Calculated properties

Compound; Space group; System; experimental value; Method; Remark; Result
YAgSSe; P21; -; -; PBEsol; doubtful; "mean electronic dielectric constant ε∞ 8.998; static refractive index n(0) averaged over directions 3.000"
K3RbPd2O4; Cm; -; -; r2SCAN; -; "mean electronic dielectric constant ε∞ 4.085; static refractive index n(0) averaged over directions 2.021"
potassium hexafluorotantalate; R-3m; -; -; PBEsol; -; "mean electronic dielectric constant ε∞ 2.122; static refractive index n(0) averaged over directions 1.457; birefringence Δn (ne − no) 0.014"
VRhGe; F-43m; -; -; PBEsol; doubtful; "mean electronic dielectric constant ε∞ 32.07; average κL at 300 K 27.55 W m⁻¹ K⁻¹; isotopically pure lattice thermal conductivity κ_pure at 300 K, averaged over x, y and z 28.52 W m⁻¹ K⁻¹; static refractive index n(0) averaged over directions 5.663"
CaCd2Zn2S5; R3m; -; -; PBEsol; doubtful; "mean electronic dielectric constant ε∞ 5.771; static refractive index n(0) averaged over directions 2.402"
scandium orthophosphate; Cmmm; -; -; PBEsol; doubtful; "mean electronic dielectric constant ε∞ 4.480; static refractive index n(0) averaged over directions 2.117"
tialite (aluminium titanate); -; +2.4% uniaxial strain along [010], other dimensions held; unstrained Al2TiO5 (Cmcm): refractive index 2.06 (at 589 nm, greatest principal value); r²SCAN+D3(BJ)-ATM; -; "mean electronic dielectric constant ε∞ 3.867; static refractive index n(0) averaged over directions 1.966"
MgCd2SeSTe; Cm; -; -; PBEsol; doubtful; "mean electronic dielectric constant ε∞ 6.580; static refractive index n(0) averaged over directions 2.565"
strontium tellurate; R-3m; -; -; PBEsol+U; -; "mean electronic dielectric constant ε∞ 6.493; static refractive index n(0) averaged over directions 2.548"
Mg4GeTe3S2; Cm; on the lattice of Mg4GeSe3S2; -; r2SCAN; doubtful; "mean electronic dielectric constant ε∞ 17.50; static refractive index n(0) averaged over directions 4.184"
TlSrBr3; R3c; -; -; PBEsol; -; "mean electronic dielectric constant ε∞ 3.526; static refractive index n(0) averaged over directions 1.878; birefringence Δn (ne − no) -0.033"
Ga2AlNP2; Imm2; -; -; AK13; doubtful; "mean electronic dielectric constant ε∞ 7.645; static refractive index n(0) averaged over directions 2.765"